Calculated properties

NaBa5Pd2 in Immm, No. 71 was studied in r2SCAN, where its formation enthalpy equals -0.32 eV atom⁻¹.
Na3Ga3VO8 in C2/m, No. 12 was studied in HSE06, where its magnitude of the largest V magnetic moment within atomic spheres equals 0.79 μ_B.
La3Ti2TaO11 in Pmc21, No. 26 was studied in r2SCAN, where its elastic constant C11 equals 352 GPa, its elastic constant C12 equals 84.3 GPa, its elastic constant C13 equals 150 GPa, its elastic constant C22 equals 189 GPa, its elastic constant C23 equals 71.8 GPa and its elastic constant C33 equals 200 GPa.
Within r2SCAN, CoIr5Ga6 in Cmmm, No. 65 is found to have a 3d-projected local density of states at the Fermi level per eV per cobalt atom of 0.28, a 5d-projected local density of states at the Fermi level per eV per iridium atom of 0.29, a 4s-projected local density of states at the Fermi level per eV per gallium atom of 0.051 and a 4p-projected local density of states at the Fermi level per eV per gallium atom of 0.10.
Within r2SCAN, Sr3Pt4Ge4 in Immm is found to have a mean atoms-in-molecules (AIM) charge on Sr of 1.44 e, a mean atoms-in-molecules (AIM) charge on Pt of -1.06 e and a mean atoms-in-molecules (AIM) charge on Ge of -0.02 e.
Sr3Ca5Mn8O21 in P1, No. 1 was studied in r2SCAN+U, where its volume equals 12.1 Å³/atom.
CsBeCrSe3 in Cmcm, No. 63 was studied in r2SCAN+rVV10, where its electron effective mass for density of states calculations equals 3.5 m0, its effective conduction band density of states (300 K) equals 1.6e+20 per cm³, its energy offset of the next same-spin conduction band equals 0.40 eV, its effective mass of a hole (m*_h) equals 0.77 m0, its m_dh* equals 1.6 m0 and its effective density of states in the valence band at 300 K equals 5.3e+19 per cm³.
HfTcCoSn in F-43m, No. 216 was studied in r2SCAN, where its formation enthalpy equals -0.29 eV atom⁻¹.